Simulation summary

| compound | symmetry | case | functional | remark | result |
|---|---|---|---|---|---|
| monolayer GeS (SnS type) | - | initially polar structure relaxed at +4% armchair strain and fixed zigzag cell length | r2SCAN+rVV10 | not checked against measurements | in-plane 2D stress along armchair (negative if compressive) 0.66 N/m; zigzag component of the 2D stress (tension taken as positive) 0.64 N/m |
| amorphous In-Ga-Zn oxide (In:Ga:Zn = 10:1:1) | - | In atom (bonded to 4 O; 3.05 Å from the defect) at an O vacancy holding one H (charge -1; as H on metal; the missing O was bonded to 3 In; nearest metals In at 2.1 Å, In at 2.1 Å, In at 3.1 Å, In at 3.6 Å and Ga at 3.7 Å) | r²SCAN | such values missed their lab check, which had only other elements; a learned potential made the glass; it may ionize in a larger cell; metals trap two of the electrons, and in HSE06 such forms are almost never as stable as charge +1; includes a lasting rearrangement of the glass | ¹¹⁵In NQCC (C_Q) 263 MHz; electric field gradient asymmetry parameter 0.36 |
| monoclinic HfO2 | P21/c | interstitial Mo, charge +3, spin 1/2, about C1 symmetry, nucleus: O with 1 Mo at 2.04 Å and 4 Hf at 2.13 to 2.50 Å, 2.04 Å from the atom with the most spin | DD-PBE0 on HSE06 geometries | - | isotropic hyperfine parameter a for ¹⁷O -4.62 MHz; ¹⁷O dipolar hyperfine coupling T (A∥ = a_iso + 2T) -6.05 MHz; nuclear quadrupole coupling constant of ¹⁷O -2.90 MHz; N↑ − N↓ in the atom's Voronoi cell 0.042 electrons |
| free pair of neutral rhodium and cesium atoms | - | spin treatment: unrestricted, state: lowest found | scalar-relativistic r2SCAN | - | ⟨S**2⟩ at r = 1.4 Å 0.00; ⟨S**2⟩ at r = 1.5 Å 0.00; ⟨S**2⟩ at r = 1.6 Å 0.00; ⟨S**2⟩ at r = 1.8 Å 0.00; ⟨S**2⟩ at r = 2 Å 0.00; ⟨S**2⟩ at r = 2.2 Å 0.00 |
| splitting of a free SiCl(OH)3 molecule into neutral Si(OH)3 and Cl fragments | - | - | ωB97M-V//ωB97X-D3(BJ) | not checked against measurements | bond strength (BDE, 0 K) 5.16 eV |
| gaseous ReOBr⁺ | - | cation of: bromooxorhenium | ωB97M-V//ωB97X-D3(BJ) | - | spin degeneracy of the electronic ground state 4 |
| O interstitial in amorphous In-Ga-Zn-O (In:Ga:Zn = 2:3:1) | - | at a site where it rests at charge 0 as a peroxide ion, with O bonded to Ga at 2.11 Å, In at 2.20 Å, In at 2.54 Å, and O bonded to Ga at 2.16 Å, In at 2.17 Å, In at 2.48 Å | HISS | a learned potential made the glass; not checked against measurements, and a related check on crystals missed; one site in one model; includes a lasting rearrangement of the glass | transition level (0/-2) below Ec 1.82 eV; transition level (0/-2) above Ev 1.97 eV |
| InGaZnO4 quenched into the amorphous state at 270 K ps⁻¹ | - | O atom (bonded to 2 In and 2 Zn at 1.97 to 2.20 Å), quenched, defect-free, sample ID 5 | LAK on r2SCAN geometries | such values missed their lab check; a learned potential made the glass | ¹⁷O quadrupolar coupling constant C_Q -2.42 MHz |
| an isolated pair of neutral Pd and Au atoms | - | lowest electronic state found, relative to the separate atoms | scalar-relativistic LDA | not checked against measurements | potential energy of interaction with the atoms 0.4 Å apart 8088.2 eV; potential energy of interaction with the atoms 0.45 Å apart 5619.2 eV; potential energy of interaction with the atoms 0.5 Å apart 4018.3 eV; potential energy of interaction with the atoms 0.6 Å apart 2205.5 eV; potential energy of interaction with the atoms 0.7 Å apart 1266.2 eV; potential energy of interaction with the atoms 0.8 Å apart 739.4 eV |
| surface reaction AlH3Cl_ads → AlH2Cl_ads + H_ads on RhAl(110), Al/Rh termination | - | - | RPBE//rev-vdW-DF2 | - | forward activation barrier from the adsorbed reactant 0.06 eV |
| the reaction cyclo[C(CH2CH)CH(O)CHCHCHCH]* + O* → cyclo[C(CHCH)CH(O)CHCHCHCH]* + OH* on Ru(10-11) | - | - | r2SCAN+rVV10//rev-vdW-DF2 | not checked against measurements | ΔrE for separately adsorbed species -0.09 eV |
| free pair of neutral copper and cesium atoms | - | lowest-lying state found, measured from the free-atom dissociation limit | scalar-relativistic PBE0 | not checked against measurements | potential energy of interaction with the atoms 0.3 Å apart 9549.3 eV; potential energy of interaction with the atoms 0.35 Å apart 6422.5 eV; potential energy of interaction with the atoms 0.45 Å apart 3181.8 eV; potential energy of interaction with the atoms 0.5 Å apart 2274.8 eV; potential energy of interaction with the atoms 0.6 Å apart 1252.7 eV; potential energy of interaction with the atoms 0.7 Å apart 738.1 eV |
| wurtzite GaN | P63mc | F on N's site next to interstitial H, charge +1, atom: F with 2 Ga at 1.93 to 1.94 Å, part of the defect | r²SCAN | - | ground-state partial charge on fluorine from Bader analysis -0.82 e |
| substitutional Ni at the Ru site 0.2 Å below the Ru/Si-terminated (110) surface of CsCl-type RuSi | - | - | r2SCAN+rVV10 on rescaled rev-vdW-DF2 geometries | the same calculation in rev-vdW-DF2 missed its lab check on pure metals | Ni-for-Ru replacement energy (reference states: ferromagnetic solid for Ni, elemental solid for Ru) 0.47 eV; energy of segregation from the corresponding site 4.2 Å deep to this site (negative if favorable) -0.81 eV |
| free pair of neutral niobium and barium atoms | - | lowest-lying state found, measured from the free-atom dissociation limit | scalar-relativistic LDA | not checked against measurements | potential energy of interaction with the atoms 2.4 Å apart -1.882 eV; potential energy of interaction with the atoms 2.6 Å apart -2.215 eV |
| Ti2AlC | P63/mmc | interstitial boron diffusion | r²SCAN | not checked against measurements | Em in the (001) plane (w/o ZPE) 1.10 eV; (001) in-plane migration barrier with zero-point correction 1.08 eV |
| α-quartz SiO2 | P3221 | B on Si's site, charge 0, spin 1/2, about C1 symmetry | r2SCAN on HSE06 geometries | - | combined contribution of all boron atoms to the net spin magnetisation 0.00 electrons; combined contribution of all oxygen atoms to the net spin magnetisation 1.01 electrons; combined contribution of all silicon atoms to the net spin magnetisation -0.01 electrons |
| post-reactive complex for SiCl4 + Al(CH3)3 → SiCl3CH3 + Al(CH3)2Cl (ligand exchange, gas phase) | - | spin multiplicity 1 | ωB97X-D3(BJ) | - | distance between the Al and Cl atoms that become bonded in the reaction 2.14 Å; Mayer bond order of the new Al–Cl bond made by the reaction 1.04 |
| a-Al2O3 with a surface OH coverage of 7.2 per nm² | - | reaction [C2H5O]* + Ru(tmm)(CO)3 → [C2H5O]Ru(tmm)(CO)2* + CO (Ru(tmm)(CO)3 = tricarbonyl(trimethylenemethane)ruthenium) at a full inhibitor layer of ethanol (bound by EtOH + OH* → C2H5O* + H2O; 5.4 per nm²), surface cell area 1.11 nm², p = 10 Pa | transition-state theory on optB88-vdW//r2SCAN+rVV10 | not checked against measurements; one patch of a glass that a learned potential made; the slab has a lower form; with estimated vibrations | activation energy for reaction out of the adsorbed state from the Arrhenius equation at 250 °C 1.99 eV; log10 of the forward rate constant from the adsorbed state (s⁻¹) at 250 °C -7.2; log10 of the reverse rate constant in s⁻¹ at 250 °C 12.4; log10 of the reaction probability per surface collision at 250 °C -18.6 |
| clean Mo(110) | - | O atom (in C5H13O2Si; bonded to C and Si) of reacted Si(nPr)(OMe)3 (split into C5H13O2Si (on Mo) and CH3O (on Mo)), adsorbed at an areal density of 0.65/nm² | r2SCAN ΔSCF on r2SCAN+rVV10 geometries | its lab check passed, but had no case like this; other products may be lower | O 1s XPS peak position on a Fermi-referenced binding-energy scale calibrated with one measured line 532.32 eV |
| the gas-phase reaction GaMe(NMe2)2 → GaMe(NMe2) + NMe2 | - | - | a collision-limit estimate on r2SCAN-D4//PBE0-D3(BJ) | not checked against measurements | log10 of the upper-bound first-order rate constant (s⁻¹) in the high-pressure limit at 200 °C -11.8; log10 of the upper-bound first-order rate constant (s⁻¹) in the high-pressure limit at 300 °C -6.3; log10 of the upper-bound first-order rate constant (s⁻¹) in the high-pressure limit at 400 °C -2.5 |
| wurtzite GaN with 4.17% Y on the cation sublattice | - | zero stress, single Ga46Y2N48 SQS, homogeneous polarization switching via the nonpolar h-BN-like phase | HSE06 on r2SCAN+rVV10 geometries | not checked against measurements | ΔEsw (switching barrier) 455.3 meV per formula unit |
| SiH2(NEt2)2 adsorbed on hydroxylated monoclinic ZrO2(-111), with 4.5 bridging OH per nm² | - | coverage 0.75 per nm², intact | r2SCAN+rVV10 | a bond of the surface opens | min. d(N–Zr), adsorbate N to surface Zr 2.58 Å; min. d(H–Zr), adsorbate H to surface Zr 2.15 Å; min. d(Si–O), adsorbate Si to surface O 1.71 Å; closest H···N hydrogen-bonding contact, surface O-H as donor 1.90 Å; maximum adsorption-induced Si–H bond length change 0.106 Å; maximum adsorption-induced Si–N bond length change 0.088 Å |
| gas-phase reaction e + SeCl(SH) → SH⁺ + SeCl + 2e | - | - | CCSD(T)//ωB97X-D3(BJ) | not checked against measurements | thermochemical threshold Eth(0 K) 12.69 eV |